DFT results

When the reaction O-W(NtBu)2(NMe2)* + OH → O-W(NtBu)2(OH)* + NMe2 (ligand's substitution by a radical; following O-H* + W(NtBu)2(NMe2)2 → O-W(NtBu)2(NMe2)* + HNMe2; the grafted W is bonded to one O of the surface) on low-cristobalite SiO2(101) with 4.9 single silanol groups per square nanometre (1.63 nm² cell) is calculated with r2SCAN+rVV10 (remark: the surface has already gained unpaired spins), the zero-point energy correction to the activation energy from the adsorbed state is -0.07 eV and the ZPE(adsorbed state before reaction) − ZPE(separated reactants) is 0.13 eV.